DFT results

- intermetallic Y3Pt4Al7(20-3) surface (space group C2/m): r2SCAN vacuum work function 3.53 eV
- intermetallic Ti3Cr2Tc2(02-21) surface (space group R-3m): r2SCAN vacuum work function 3.72 eV
- Zr4NbSi4 (zirconium niobium silicide) (space group Pnma), (031) face: r2SCAN vacuum work function 3.96 eV
- intermetallic YZrRe2Os2(110) surface (space group Cmc21): r2SCAN vacuum work function 3.40 eV
- LaZr3C2N2(01-15) surface (space group R-3m): r2SCAN vacuum work function 1.95 eV
- Zr9C6As4(01-12) surface (space group R-3m): r2SCAN vacuum work function 4.08 eV
- Zr4BN (space group C2/m), (100) surface: r2SCAN vacuum work function 3.98 eV
- CaY4Cu4Zn (space group P4/m), (130) surface: r2SCAN vacuum work function 3.24 eV
- ScTiTaOs4Al(112) surface (space group P4/mmm): r2SCAN vacuum work function 4.55 eV
- intermetallic NiPtZn2(110) surface (space group P4/mmm), without spin polarization: r2SCAN vacuum work function 4.72 eV
- Y3Pd3Ga8 (space group Immm), (100) surface: r2SCAN vacuum work function 4.14 eV
- intermetallic PdPtZnPb(010) surface (space group Cmcm): r2SCAN vacuum work function 3.95 eV
- intermetallic Fe9Co2Cu(106) surface (space group P4/mmm): r2SCAN vacuum work function 4.80 eV
- RbZr2S4 (rubidium zirconium sulfide) (space group P21/m), (12-2) face: r2SCAN vacuum work function 3.51 eV
- HfAl2Ge (hafnium aluminum germanide) (space group I4/mmm), (110) face: PBEsol vacuum work function 4.09 eV
- intermetallic PtIn(010) surface (space group C2/m): r2SCAN vacuum work function 4.60 eV
- PrNi2As2 (praseodymium nickel arsenide) (space group P4/nmm), (111) face, without spin polarization: r2SCAN vacuum work function 4.10 eV
- Ti3ReO (titanium rhenium oxide) (space group Cmcm), (130) face: r2SCAN vacuum work function 4.03 eV
- Mo2N3 (space group Cmcm), (010) surface: PBEsol vacuum work function 5.88 eV
- intermetallic Ni4CuGa3(211) surface (space group Im-3m), without spin polarization: r2SCAN vacuum work function 4.77 eV
- PtGaGe (platinum gallium germanide) (space group F-43m), (110) face: r2SCAN vacuum work function 4.78 eV
- ScW2B4 (scandium tungsten boride) (space group Immm), (112) face: r2SCAN vacuum work function 4.35 eV
- W3ReN8 (tungsten rhenium nitride) (space group P-6m2), (0001) face: r2SCAN vacuum work function 7.10 eV
- Nd11Ni4In9 (space group Cmmm), (100) surface, no spin: r2SCAN vacuum work function 3.59 eV
- MoPt2-type WPt2(015) surface: PBEsol vacuum work function 5.41 eV
- intermetallic Fe8Ga(0001) surface (space group R-3): r2SCAN vacuum work function 4.11 eV
- HfPt5Si (hafnium platinum silicide) (space group P4/mmm), (111) face: r2SCAN vacuum work function 4.89 eV
- Zr2N (space group I41/amd), (100) surface: r2SCAN vacuum work function 3.08 eV
- ScZr2TlC2S2(0001) surface (space group R-3m): r2SCAN vacuum work function 3.61 eV
- La6AgBi5 (space group C2/m), (10-1) surface: r2SCAN vacuum work function 3.32 eV
- Ni2Ga2Si (nickel gallium silicide) (space group P3m1), (11-20) face, without spin polarization: r2SCAN vacuum work function 4.80 eV
- Cu2AsO4(112) surface (space group I41/amd): r2SCAN vacuum work function 5.50 eV